formula	space group	case	theory	average volume per atom [Å³/atom]
CaHfO<sub>3</sub>	No. 74	-	DFT-PBEsol	13
ScAlN2	P3m1	-0.75% uniaxial strain along [11-20]	PET-MAD-S 1.6 (machine-learned potential)	12
CaSc<sub>2</sub>HfO<sub>6</sub>	No. 148	-	SevenNet-0 (machine-learned potential)	14
delafossite PdCoO2	R-3m	at 7.5 GPa	DFT-PBEsol	10
LaFBrI	R3m	-	rVV10	29
NbWSSe<sub>3</sub>	No. 156	under 2 GPa	GFN1-xTB (tight binding)	17
CaSiAs<sub>2</sub>	No. 122	-	PET-OMat-S (machine-learned potential)	25
Sc<sub>2</sub>Se<sub>3</sub>	No. 71	-0.5% axial strain in the [010] direction	DFT (r2SCAN)	25
Gd<sub>3</sub>AlC	No. 221	-1.2% (001) biaxial strain	DFT (r2SCAN)	24
YPd<sub>2</sub>Ge<sub>2</sub>	No. 139	-	OFR2	18
Pb<sub>2</sub>HgSe<sub>2</sub>Te	No. 164	-	rSCAN	29
WPdPt	No. 63	-	PET-MAD-S 1.6 (machine-learned potential)	15
VMoSe<sub>4</sub>	No. 187	-	BEEF-vdW	22
InSb2O4Br	P4/mmm	-	hybrid DFT (HSE06)	16
Nb<sub>2</sub>As	No. 139	-	DFT (r2SCAN)	17
WRuCu2	I4/mmm	-	SOGGA	13